{"formula": "aminated m-HfO2(001) with 3.8 bridging NH2/nm² and 3.8 bridging OH/nm²", "case": "reaction O-H* + HfCl4 → O-HfCl3* + HCl at a full inhibitor layer of butanethiol (bound by BuSH + NH2* → C4H9S* + NH3; 3.8 per nm²), cell footprint 1.06 nm², gas pressure set to 10 Pa", "xc": "transition-state theory on optB88-vdW//r²SCAN+rVV10", "remark": "not checked against measurements; from a constrained structure, not a true saddle; the slab has a lower form; the top is only an upper limit; the top may be a constrained point on the way into the layer; with estimated vibrations", "log10 of the rate constant of the reaction from the adsorbed state in s⁻¹ (250 °C)": 5.7, "log10 of the reaction probability per collision (250 °C)": -7.5}
{"formula": "TiN(111), with a full layer of O in the places of the next N, and H on one O in three, carrying the product of O-H* + Ru(dmbd)(CO)3 → O-Ru(CO)3(dmbd·H)*", "case": "reaction Ru(CO)3(dmbd·H)* + H2 → RuH(CO)3* + dmbd·H2, cell footprint 0.93 nm²", "xc": "rev-vdW-DF2//r²SCAN+rVV10", "remark": "not checked against measurements; a higher saddle may lie on the way; the reference surface relaxed to a lower form", "transition-state energy (relative to the separated reactants) [eV]": 0.81}